* bare RuAl(110), surface Ru atom (bonded to 6 Al and 4 Ru, and to Cl of the adsorbate; 0.1 Å above the adsorbate-free surface's top heavy atom; one of 2 alike) beside intact adsorbed SiCl4, coverage 1.00 per nm²: PBEsol ΔSCF on r2SCAN+rVV10 geometries (remark: its lab check passed, but had no case like this; its calibration, in a metal, may not carry over; at best metastable, as a reacted form is lower) core-level Ru 3d5/2 binding energy (from the Fermi level, calibrated to one measured line) 278.69 eV
* bare Ru(0001), surface Ru atom (bonded to 9 Ru, and to O and C of the adsorbate; level with the adsorbate-free surface's top heavy atom) beside reacted W(CO)6 (split into C5O5W (on Ru) and CO (on Ru)), coverage 0.99 per nm²: RPBE ΔSCF on r2SCAN+rVV10 geometries (remark: its lab check passed, but had no case like this; other products may be lower) core-level Ru 3d5/2 binding energy (from the Fermi level, calibrated to one measured line) 279.87 eV, core-level Ru 3d5/2 binding-energy shift (relative to the substrate's own line) -0.13 eV
* bare W(110), Ru atom (in C5H5Ru; bonded to 5 C, and to 4 W of the surface) of the adsorbed product of the step RuCp2 → Ru(C5H5)* + C5H5*, coverage 0.88 per nm²: r2SCAN ΔSCF on r2SCAN+rVV10 geometries (remark: its lab check passed, but had no case like this; its calibration, in a metal, may not carry over; the product may have lower forms; less sure for a transition metal in a compound) core-level Ru 3d5/2 binding energy (from the Fermi level, calibrated to one measured line) 279.62 eV
* bare Ir(111), Ru atom (bonded to 6 C, and to 3 Ir of the surface) of intact adsorbed RuCp2, coverage 0.98 per nm²: RPBE ΔSCF on r2SCAN+rVV10 geometries (remark: its lab check passed, but had no case like this; partly dissociated, with a bond stretched by over 18%; its calibration, in a metal, may not carry over; at best metastable, as a reacted form is lower; less sure for a transition metal in a compound) core-level Ru 3d5/2 binding energy (from the Fermi level, calibrated to one measured line) 279.79 eV
* gaseous bis(cyclopentadienyl)ruthenium (RuCp2), Ru atom (bonded to 10 C), isolated molecule: PBEsol ΔSCF on r2SCAN+rVV10 geometries (remark: its lab check passed, but lacked some of these elements; its calibration, in a metal, may not carry over; less sure for a transition metal in a compound) core-level Ru 3d5/2 binding energy (from the vacuum level, calibrated to one measured line) 285.72 eV
* clean Mo(110) surface, Ru atom (in C8H10O2Ru; bonded to 6 C, and to 2 Mo of the surface) of reacted tricarbonyl(2,3-dimethylbutadiene)ruthenium (split into C8H10O2Ru (on Mo) and CO (on Mo)), coverage 0.89 per nm²: RPBE ΔSCF on r2SCAN+rVV10 geometries (remark: its lab check passed, but had no case like this; its calibration, in a metal, may not carry over; other products may be lower; less sure for a transition metal in a compound) core-level Ru 3d5/2 binding energy (from the Fermi level, calibrated to one measured line) 280.37 eV
* bare TiN(100), Ru atom (in O3Ru; bonded to 3 O, and to N of the surface) of the adsorbed product of the step RuO4 → RuO3* + O*, coverage 0.86 per nm²: r2SCAN ΔSCF on r2SCAN+rVV10 geometries (remark: its lab check passed, but had no case like this; may be in another magnetic state; its calibration, in a metal, may not carry over; the product may have lower forms; less sure for a transition metal in a compound) core-level Ru 3d5/2 binding energy (from the Fermi level, calibrated to one measured line) 279.80 eV